Calculated properties

[optPBE-vdW] CrVNb4C2N4 in #8: electronic density of states near the Fermi level (within about 0.4 eV) = 0.412 states/eV per atom, ΔE_mix vs. Amm2 Nb2VCN2 and Amm2 Nb2CrCN2 = -7.916 meV/atom
[r2SCAN meta-GGA] In3Cd2NaBa6 in #71, +2% biaxial strain parallel to (010): electronic density of states near the Fermi level (within about 0.4 eV) = 0.797 states/eV per atom, strain energy Es = 3.432 meV/atom, mean biaxial stress (tension positive) = 0.641 GPa
[HSE06 hybrid DFT] Ni3CuMo2Ti6 in #107: electronic density of states near the Fermi level (within about 0.4 eV) = 0.752 states/eV per atom
[DFT (PBEsol)] Zn4Ca2B4ON in #65: electronic density of states near the Fermi level (within about 0.4 eV) = 0.231 states/eV per atom, polycrystalline shear modulus in the Voigt-Reuss-Hill approximation = 76.27 GPa, VRH Young's modulus = 188.6 GPa, isotropic Poisson ratio (VRH) = 0.236, longitudinal sound speed in the polycrystalline material = 6.776 km/s, polycrystalline shear wave velocity = 3.981 km/s
[r2SCAN meta-GGA] Ga3ZnMn4Ge4 in #38: electronic density of states near the Fermi level (within about 0.4 eV) = 0.456 states/eV per atom, degree of spin polarisation around EF = -23.69 %, highest Γ-point phonon frequency of the simulation cell = 269.4 1/cm, largest on-site spin moment = 3.416 μ_B, ΔE_mix vs. I4/mmm MnGaGe and I4/mmm MnZnGe = -1.409 meV/atom
[AM05] ZnPt3Sr2 in #166: electronic density of states near the Fermi level (within about 0.4 eV) = 0.347 states/eV per atom
[rVV10] Mo2Hf2SSe5Te2 in #6: electronic density of states near the Fermi level (within about 0.4 eV) = 0.615 states/eV per atom, ΔE_mix vs. Pm Mo4SSe5Te2 and Pm Hf4SSe5Te2 = 67.90 meV/atom
[HISS] NiRhMg4 in #97: electronic density of states near the Fermi level (within about 0.4 eV) = 0.307 states/eV per atom
[HISS] Al2Ir3Fe in #164: electronic density of states near the Fermi level (within about 0.4 eV) = 0.142 states/eV per atom, degree of spin polarisation around EF = -16.56 %, largest on-site spin moment = 3.667 μ_B
[HISS] ZrTaC2 in #174: electronic density of states near the Fermi level (within about 0.4 eV) = 0.286 states/eV per atom
[DFT (PBEsol)] In2Au5Ag in #139: electronic density of states near the Fermi level (within about 0.4 eV) = 0.308 states/eV per atom, highest Γ-point phonon frequency of the simulation cell = 152.9 1/cm
[r2SCAN meta-GGA] PbNbMg2 in #12: electronic density of states near the Fermi level (within about 0.4 eV) = 0.584 states/eV per atom, highest Γ-point phonon frequency of the simulation cell = 290.6 1/cm
[HISS] Bi2FeBa3O9 in #164, strained +2.25% in shear between [11-20] and [1-100]: electronic density of states near the Fermi level (within about 0.4 eV) = 0.058 states/eV per atom, degree of spin polarisation around EF = -37.56 %, largest on-site spin moment = 4.184 μ_B, strain energy Es = 1.904 meV/atom, shear component of the stress tensor = 1.867 GPa
[MS2] Ni4Cr in #87: electronic density of states near the Fermi level (within about 0.4 eV) = 1.283 states/eV per atom
[HSE06 hybrid DFT] SnAlPd in #216: electronic density of states near the Fermi level (within about 0.4 eV) = 0.267 states/eV per atom
[HSE06 hybrid DFT] Al2In3SbTe6 in #12: electronic density of states near the Fermi level (within about 0.4 eV) = 0.176 states/eV per atom, ΔE_mix vs. R-3m InSbTe2 and R-3m InAlTe2 = 10.43 meV/atom
[PBEsol+SOC] Ta10CoCu in C2/m: electronic density of states near the Fermi level (within about 0.4 eV) = 0.820 states/eV per atom, largest on-site spin moment = 0.725 μ_B, largest magnitude of the atomic orbital moment μL = 0.089 μ_B
[DFT (PBEsol)] ZrTiV2O8 in P1: electronic density of states near the Fermi level (within about 0.4 eV) = 0.391 states/eV per atom, degree of spin polarisation around EF = 94.11 %, polycrystalline shear modulus in the Voigt-Reuss-Hill approximation = 51.43 GPa, VRH Young's modulus = 141.5 GPa, highest Γ-point phonon frequency of the simulation cell = 720.6 1/cm, largest on-site spin moment = 0.893 μ_B
[HSE06 hybrid DFT] WTaN2 in #174: electronic density of states near the Fermi level (within about 0.4 eV) = 0.357 states/eV per atom
[LDA (VWN)] SnPbS2 in P-3m1: electronic density of states near the Fermi level (within about 0.4 eV) = 0.117 states/eV per atom
[HSE06 hybrid DFT] RhNb in #10: electronic density of states near the Fermi level (within about 0.4 eV) = 0.738 states/eV per atom
[HSE06 hybrid DFT] WPO4 in Amm2: electronic density of states near the Fermi level (within about 0.4 eV) = 0.247 states/eV per atom
[MGGAC] B3P2Bi in #156, with the lattice vectors of B3P2Sb: electronic density of states near the Fermi level (within about 0.4 eV) = 0.068 states/eV per atom
[HSE06 hybrid DFT] Zn4AgLiAu6 in #139: electronic density of states near the Fermi level (within about 0.4 eV) = 0.220 states/eV per atom